{"compound": "YAlO2S", "space_group": "P4mm", "method": "r²SCAN", "bulk modulus [GPa]": 129}
{"compound": "intermetallic Ag3Au4Sn", "space_group": "I4/mmm", "method": "r²SCAN", "colour CIELAB (L*)": 89, "colour CIELAB (a*)": -2, "colour CIELAB (b*)": 9, "colour CIELAB (C*)": 9}
{"compound": "intermetallic SrPdAuIn2", "space_group": "P4/nmm", "method": "r²SCAN", "width of hyperbolic range [eV]": 0.00, "mean interband ε2 from 800 to 2500 nm": 41}
{"compound": "CuMnPtS4", "space_group": "Imma", "method": "r²SCAN", "electrons per atom (filled shells, Cu 3d)": 9.7, "band centre from the Fermi level (filled shells, Cu 3d) [eV]": -2.56, "electrons per atom (filled shells, Mn 3d)": 5.3, "band centre from the Fermi level (filled shells, Mn 3d) [eV]": -3.63, "electrons per atom (filled shells, Pt 5d)": 8.2, "band centre from the Fermi level (filled shells, Pt 5d) [eV]": -4.81}